| Crystal | Case | Method | Remark | Result |
|---|---|---|---|---|
| amorphous ternary oxide containing indium and zinc in a mole ratio of 5 to 1 | In atom (bonded to 5 O at 2.04 to 2.24 Å), quenched, defect-free, sample ID 4 | LAK on r2SCAN geometries | such values missed their lab check, which had only other elements; a learned potential made the glass | quadrupole coupling C_Q of ¹¹⁵In 92 MHz |
| amorphous ternary oxide containing indium and zinc in a mole ratio of 2 to 1 | In atom (neighbours O at 2.01, 2.01, 2.05 and 2.08 Å; nearest metal In at 3.06 Å; 2.52 Å from the defect) at an O vacancy (charge +2; the missing O was bonded to 4 In; nearest metals In at 2.4 Å, In at 2.5 Å, In at 2.5 Å, In at 2.7 Å and Zn at 3.5 Å) | LAK on r2SCAN geometries | such values missed their lab check, which had only other elements; a learned potential made the glass | quadrupole coupling C_Q of ¹¹⁵In 255 MHz; field-gradient asymmetry η 0.20 |